PET-OMat-S (machine-learned potential) run on Al3Sc6In2GaN12 (P-1) finished: polycrystalline transverse sound velocity = 4.686 km/s, Debye temperature from elastic constants = 699.4 K
HSE06 run on Ta2Si (I4/mcm), tin dopant on a silicon site, 1-in-8 replacement finished: substitution energy = 3.1 eV
PBEsol run on MnRhCoZn (F-43m), (110) surface, 4.1 Å film finished: computed electronic band gap = 0.0 eV
HSE06 run on Ni2SnS4 (Fd-3m) finished: E_f = -0.2 eV atom⁻¹
PBEsol run on L12 TiIr3, gold dopant on an iridium site, 1-in-24 replacement finished: N(E) within ~0.4 eV of EF = 0.679 states/eV per atom
PET-MAD-S 1.6 (machine-learned potential) run on Sr4S3 (R-3m) (remark: without LO-TO splitting) finished: highest phonon wavenumber at q = 0 (without LO–TO splitting) = 255 1/cm
PBEsol run on InScN2 (Pmc21), neutral Sc vacancy, 32-atom cell (remark: doubtful: two programs disagree under PBEsol) finished: maximum site-projected spin moment = 0.430 μ_B
PBEsol run on Ba2SrIn (100) (I-4), 14.1 Å thick film finished: N(E) within ~0.2 eV of EF = 1.428 states/eV per atom
r2SCAN run on In6P4SbAs (Pm) finished: mass density = 5.061 g/cm³, mean nearest-neighbor separation = 2.590 Å, lattice parameter a = 6.033 Å, b-axis length = 4.275 Å, c-axis length = 12.84 Å, angle β between the conventional lattice vectors a and c = 90.01 deg
PBEsol run on O3-type NaTiS2 (11-20), 10.4 Å thick film finished: N(E) within ~0.2 eV of EF = 0.446 states/eV per atom
HSE06 run on Sn3Ge2Si3 (Pmm2), neutral antisite tin on the germanium sublattice (site 1 of 2), 32 atoms/cell finished: computed gap between the highest occupied and lowest unoccupied levels = 0.181 eV
rev-vdW-DF2 run on In7As3Sb4 (C2/m) finished: N(E) within ~0.4 eV of EF = 0.531 states/eV per atom
rev-vdW-DF2 run on PtAu2Cu3 (C2/m) finished: N(E) within ~0.4 eV of EF = 0.315 states/eV per atom
PBEsol run on Sc2Ti6AsP3 (Amm2) finished: N(E) within ~0.4 eV of EF = 0.757 states/eV per atom, ScTi3As2–ScTi3P2 mixing energy (I4mm endmembers as reference) = 2.924 meV/atom
HSE06 run on CsMg2Zn2As3 (Pmmm), gold dopant on a zinc site, 1-in-8 replacement finished: computed largest energy gap near the Fermi level = 1.398 eV, computed gap between the highest occupied and lowest unoccupied levels = 0.000 eV
SG4 run on NbWCo3Ni3 (Amm2) finished: N(E) within ~0.4 eV of EF = 0.721 states/eV per atom
LDA run on CdHgSSe (Pmn21), (100) surface, 10.6 Å film finished: electron affinity (EA) = 5.0 eV
optB88-vdW run on Hf3Zr3TiN7 (I4mm) (remark: doubtful: it includes the strain energy of another functional's geometry) finished: E_f = -2.0 eV atom⁻¹
r²SCAN+SOC run on Zr2N (I41/amd), (001) surface, 7.1 Å film finished: N(E) within ~0.2 eV of EF = 0.464 states/eV per atom
HISS run on GdTaO4 (P2/c), molybdenum dopant on a tantalum site, with 25% molybdenum finished: computed gap between the highest occupied and lowest unoccupied levels = 2.931 eV, total magnetization of the cell = 29 μ_B, maximum site-projected spin moment = 6.944 μ_B
r²SCAN+rVV10 run on SnGe8Si3 (P3m1), phosphorus dopant on a germanium site (site 1 of 8), 1-in-32 replacement finished: substitution energy = 0.4 eV
r2SCAN run on K3Mg2ZnAs3O12 (C2) finished: E_f = -2.0 eV atom⁻¹
PBEsol run on Hf3P (Cmcm), neutral H interstitial, 24-atom cell, Hf-rich finished: defect formation enthalpy ΔHf = -0.7 eV
mTASK run on Nb2Mo2O11 (R-3m) finished: me* = 0.71 m_0
mBEEF run on La4PtSeS2 (P2/m), tellurium dopant on a selenium site, 1-in-4 replacement finished: N(E) within ~0.4 eV of EF = 0.698 states/eV per atom
r²SCANh run on wolframite InTaO4 (P2/c), phosphorus dopant on an oxygen site (next to 1 In and 2 Ta), with 6.25% phosphorus finished: computed largest energy gap near the Fermi level = 1.765 eV, computed gap between the highest occupied and lowest unoccupied levels = 1.765 eV, total magnetization of the cell = 1 μ_B, maximum site-projected spin moment = 0.340 μ_B
r2SCAN run on LuBiO4 (C2/c) finished: mh* (harmonic average over directions) = 2.968 m_0
PBEsol run on MgYPt2 (110) (Fm-3m), 4.7 Å thick film finished: N(E) within ~0.2 eV of EF = 0.429 states/eV per atom
PBEsol run on UPAs (100) (P4/nmm), 7.6 Å thick film finished: surface formation energy = 1.6 J/m^2
HSE06 run on Al2B4SbPAs4 (Cm) finished: V/N = 17 Å3/atom
r²SCAN+SOC run on Sr2Au3AgAl4 (C222), Ga substituting for Al (site 3 of 3), 1 in 12 finished: N(E) within ~0.4 eV of EF = 0.447 states/eV per atom
EAM (force field) run on Ta7Mo (11-20) (R-3m), 6.9 Å thick film finished: surface formation energy = 2.0 J/m^2